When a two-dimensional (2D) nanosheet of dibismuth tritelluride [R3̄m] (1 layer) is calculated with HSE03, the electron affinity is 4.3 eV. As measured, Bi2Te3 (R-3m) has an electron affinity of 5.2 eV.
We ran MS2 on a two-dimensional (2D) nanosheet of Sn₂S₃Se [Cm] (1 layer) (remark: doubtful) and found that its electron affinity is 5.1 eV.
We ran LDA on tin monocarbide(112̄0) surface [P3m1] (3.6 Å film) and found that its electron affinity is 4.1 eV.
We ran HSE06 on a sheet of Zr4Te3SSe4 (remark: doubtful: the step to a band edge, which was taken from another method's bands, may not hold here) and found that its electron affinity is 4.9 eV.